Computed values

Calculations on K4(O2)F2 (C2/m) with r2SCAN+rVV10 yield a compression modulus of 36 GPa.
With r2SCAN, we obtain for Hf3NiGe3 (C2/m) a compression modulus of 154 GPa.
Calculations on CdTi2O5 (Cmcm) with r2SCAN yield a compression modulus of 177 GPa.
Calculations on CuBeSe2 (I-42d) with PBEsol yield a compression modulus of 78 GPa.
With r2SCAN+rVV10, we obtain for Sb3AsO6 (P21) a compression modulus of 28 GPa.
With r2SCAN, we obtain for HgSi3C3 (Pm-3n) a compression modulus of 178 GPa.
With r2SCAN, we obtain for Mn3Al3Si2N8 (P3m1) a compression modulus of 193 GPa.
Calculations on Hf2ZrN4 (Fd-3m) with r2SCAN yield a compression modulus of 225 GPa.
With r2SCAN+U, we obtain for Ba4Cu3O7 (Cmmm) a compression modulus of 90 GPa.
Calculations on NaSnBi3 (P21/m) with r2SCAN yield a compression modulus of 22 GPa.
Calculations on Cs4Mg3Br4Cl6 (Cmce) with r2SCAN yield a compression modulus of 17 GPa.
With r2SCAN, we obtain for RbZnBrCl2 (Pnma) a compression modulus of 13 GPa.
Calculations on Pb4Hf3TiO12 (Pc) with r2SCAN yield a compression modulus of 130 GPa.
Calculations on ScZr4B4C3 (P3m1) with r2SCAN yield a compression modulus of 217 GPa.
With r2SCAN+U, we obtain for CuMg5O6 (C2/m) a compression modulus of 167 GPa.
Calculations on Cu2O3 (Fdd2) with r2SCAN+U yield a compression modulus of 116 GPa.
With r2SCAN+rVV10, we obtain for orthorhombic InS a compression modulus of 34 GPa.
With r2SCAN+rVV10, we obtain for ZnSb2 (I-42d) a compression modulus of 44 GPa.
With r2SCAN+rVV10, we obtain for SnSbP (Pbam) a compression modulus of 29 GPa.
With r2SCAN, we obtain for Re9Ir (Amm2) a compression modulus of 393 GPa.
Calculations on InTh4S3 (Pm-3m) with r2SCAN yield a compression modulus of 99 GPa.
With r2SCAN+rVV10, we obtain for Ag3AuIn2Ga2Te8 (P2) a compression modulus of 49 GPa.
Calculations on InGeAsSe (R3m) with r2SCAN+rVV10 yield a compression modulus of 32 GPa.
With r2SCAN, we obtain for cubic perovskite BaNbO3 (Pm-3m) a compression modulus of 185 GPa.
Calculations on MgTa2O4 (Pbcn) with r2SCAN yield a compression modulus of 180 GPa.
With r2SCAN, we obtain for FeNiPt (P3112) a compression modulus of 216 GPa.
Calculations on CsTaMoReTe3 (P21/m) with r2SCAN yield a compression modulus of 27 GPa.
With r2SCAN+rVV10, we obtain for Li4In7AlGe4Sb4 (R3m) a compression modulus of 49 GPa.
Calculations on Ra4Ba4PtHf7O24 (P-3m1) with r2SCAN+rVV10 yield a compression modulus of 151 GPa.
Calculations on LiV2O2F (P-3m1) with r2SCAN+U yield a compression modulus of 97 GPa.
Calculations on CoAuO2 (P63/mmc) with r2SCAN+U yield a compression modulus of 213 GPa.
Calculations on HfTi3OsIr3Sb4 (R3m) with r2SCAN yield a compression modulus of 169 GPa.